Within DD-PBE0 on HSE06 geometries, N on O's site next to Zr on La's site in hexagonal La2O3 [P-3m1] (charge +3, spin 1/2, on the O site with 4 La at a mean 2.39 Å, about C1 symmetry) is found to have a summed spin population Σρ(La) of 0.03 electrons, a summed spin population Σρ(N) of 0.67 electrons, a summed spin population Σρ(O) of 0.30 electrons and a summed spin population Σρ(Zr) of 0.00 electrons.